First-principles data

[r2SCAN+rVV10] CuIn2Se4 [I-4]: average interband contribution to Im(ε) in the 800–2500 nm range = 5.1
[DFT-r2SCAN] ScZr2N2 [Immm]: average interband contribution to Im(ε) in the 800–2500 nm range = 21